First-principles data

According to PBE, tetragonal Hf₄MoPd (P4/mmm) has an E_f of -0.22 eV per atom.
According to r²SCAN, from the Fermi surface, Sr3Ca2Ge3 (I4cm) has a mean free-carrier plasma frequency ωpl of 1.21 eV.
According to r2SCAN, orthorhombic LaPtGe₂ (Cmcm) has a calculated density of 9.39 g/cc, an E_compound − E_competing phases of -27 meV per atom, an atomisation energy per atom of 5.35 eV per atom and a N(EF) of 0.33 per eV per atom.
According to r2SCAN, hexagonal ordered K₀.₂₅Na₀.₇₅S (P6̄m2) has a computed bandgap of 1.84 eV.